Computed values

[HSEsol] In5PAs4 (Cm), -4.5% biaxial strain in the (001) plane, other dimensions held: calculated minimum direct band gap = 0.860 eV
[WC] cubic Sr2ZrTiO6 (Fm-3m, cubic): calculated minimum direct band gap = 2.380 eV
[PBE] tetragonal Sr2CaTi2O7 (I4mm, tetragonal): formation energy from the elements = -3.11 eV/atom
[r²SCAN] Y2SiGeO7 (Cm), -2% uniaxial strain along [010]: volume = 13.5 A^3/atom
[PBEsol+D3(BJ)] tetragonal In2SbAs (P-4m2, tetragonal), at 6 GPa: volume = 28.2 A^3/atom
[PET-OMat-S (machine-learned potential)] trigonal Hg3Mg3SeTe5 (P3m1, trigonal): volume = 34.4 A^3/atom
[GFN1-xTB (tight binding)] monoclinic Pb5SnSe6 (P2/m, monoclinic), ε_biax = -0.8% in the (010) plane: total energy per atom referenced to zero strain = 1.847 meV atom⁻¹, half-trace of the in-plane stress tensor (compression negative) = -1.467 GPa
[HSE06] GeBiSbTe4, 2D form: calculated minimum direct band gap = 0.793 eV
[SevenNet-l3i5+D3(BJ) (machine-learned potential)] tetragonal RbNaHI (P4mm, tetragonal): volume = 33.2 A^3/atom
[PBE+D3(BJ)] trigonal InGa3Te4 (P3m1, trigonal), uniaxial [1-100] strain of -2% (remark: doubtful: the gap is so narrow that the bands may be crossed or inverted): calculated energy band gap = 0.14 eV
[PBEsol] hexagonal ZrCo6Ge3Si3 (P-6m2, hexagonal), ε_biax = +1% in the (0001) plane: volume = 12.4 A^3/atom
[PBEsol] W4MoC5 (Cm), -2% uniaxial strain along [010]: volume = 10.1 A^3/atom